Computed values

Crystal, Symmetry, System, Functional, Result, lab value
CdGa2S4, Fd-3m, -, GGA-PBEsol, ε(0) 15, "CdGa2S4 (I-4): static permittivity = 12.3 (in the basal plane, 300 K)"
SrNbO3, P4/mbm, -0.8% uniaxial strain along [001], r²SCAN, calculated band-gap energy 0.0 eV, -
lanthanum niobate (LaNbO4), P21, -, GGA-PBEsol, mean bond length between the La site and its 7 nearest neighbours 2.466 Å, -
Hf3S8Zr, I-42m, -, GGA-PBE, electron effective mass m* 0.23 m₀, -